{"formula": "amorphous SiO2 with 4.1 OH per 100 Å² of surface", "case": "reaction O-H* + ZrCl4 → O-ZrCl3* + HCl at a full inhibitor layer of (dimethylamino)trimethylsilane (bound by SiMe3(NMe2) + H* → SiC3H9* + C2H7N; 2.8 per nm²), less one molecule per cell,, 1.45 nm² cell", "xc": "rev-vdW-DF2//r2SCAN+rVV10", "remark": "not checked against measurements; one patch of a glass that a learned potential made; the slab has a lower form", "transition-state energy relative to the separated reactants [eV]": -0.11, "ETS − EIS, with the adsorbed state as initial state (IS) [eV]": 0.60, "ΔETS = ETS(with inhibitor) − ETS(without inhibitor), best site on each surface [eV]": 0.35, "reaction energy from the separated reactants to the adsorbed products [eV]": -0.39, "reaction energy from the separated reactants to the separated products [eV]": 0.03}
{"formula": "β-Si3N4(0001) with surface group densities of 6.0 nm⁻² (OH) and 6.0 nm⁻² (NH)", "case": "reaction O-H* + Hf(NMe2)4 → O-Hf(NMe2)3* + HNMe2 (Hf(NMe2)4 = tetrakis(dimethylamido)hafnium) at a full inhibitor layer of bis(dimethylamino)dimethylsilane (bound by SiMe2(NMe2)2 + H* → SiC4H12N* + C2H7N; 2.0 per nm²), less one molecule per cell,, 1.50 nm² cell", "xc": "r2SCAN+rVV10", "remark": "not checked against measurements; an unconfirmed saddle; the slab has a lower form", "transition-state energy relative to the separated reactants [eV]": -1.15, "ETS − EIS, with the adsorbed state as initial state (IS) [eV]": 0.01, "ΔETS = ETS(with inhibitor) − ETS(without inhibitor), best site on each surface [eV]": -0.19}
{"formula": "clean (0001) facet of Ru", "case": "reaction Ta(NMe2)5 → C10H29N5Ta* + H* (by C-H scission; Ta(NMe2)5 = pentakis(dimethylamido)tantalum) at a full inhibitor layer of bis(dimethylamino)dimethylsilane (bound by SiMe2(NMe2)2 → SiC6H17N2* + ½ H2; 1.9 per nm²), 1.57 nm² cell", "xc": "r2SCAN+rVV10", "remark": "not checked against measurements; an unconfirmed saddle; the inhibitors move aside, over an unknown barrier", "transition-state energy relative to the separated reactants [eV]": 1.10, "ETS − EIS, with the adsorbed state as initial state (IS) [eV]": 1.82, "ΔETS = ETS(with inhibitor) − ETS(without inhibitor), best site on each surface [eV]": 3.24}
{"formula": "clean (110) facet of W", "case": "reaction WOCl4 → WOCl3* + Cl* at a full inhibitor layer of butanethiol (bound by BuSH → C4H9* + S* + ½ H2; 2.7 per nm²), less one molecule per cell,, 1.48 nm² cell", "xc": "optB88-vdW//r2SCAN+rVV10", "remark": "not checked against measurements; an unconfirmed saddle", "transition-state energy relative to the separated reactants [eV]": -3.53, "ETS − EIS, with the adsorbed state as initial state (IS) [eV]": 0.03}
{"formula": "hydroxylated α-Al2O3(0001), with 15.3 bridging OH per nm²", "case": "reaction O-H* + Si2Cl6 → O-Si(SiCl3)Cl2* + HCl (first ligand exchange; SiCl3 = trichlorosilyl), 1.37 nm² cell", "xc": "RPBE//r2SCAN+rVV10", "remark": "r2SCAN+rVV10 missed its lab check on barriers", "transition-state energy relative to the separated reactants [eV]": 1.32}
{"formula": "amorphous HfO2 with 6.7 OH per 100 Å² of surface", "case": "reaction [C2H3O2]* + HfCp2Cl2 → Cl* + [C2H3O2]Hf(C5H5)2Cl* (HfCp2Cl2 = dichlorobis(cyclopentadienyl)hafnium) at a full inhibitor layer of acetic acid (bound by AcOH + OH* → C2H3O2* + H2O; 6.7 per nm²), 1.19 nm² cell", "xc": "r2SCAN+rVV10", "remark": "not checked against measurements; a higher saddle may lie on the way; an unconfirmed saddle; one patch of a glass that a learned potential made", "transition-state energy relative to the separated reactants [eV]": 0.45, "ETS − EIS, with the adsorbed state as initial state (IS) [eV]": 1.38}
{"formula": "clean (111) facet of Cu", "case": "reaction SiH3(NiPr2) → SiH2(NiPr2)* + H* (SiH3(NiPr2) = (diisopropylamino)silane) at a full inhibitor layer of aniline (bound by aniline → C6H6N* + ½ H2; 5.4 per nm²), less one molecule per cell,, 1.48 nm² cell", "xc": "optB88-vdW//r2SCAN+rVV10", "remark": "not checked against measurements; from a constrained structure, not a true saddle", "transition-state energy relative to the separated reactants [eV]": 1.80, "ETS − EIS, with the adsorbed state as initial state (IS) [eV]": 2.37}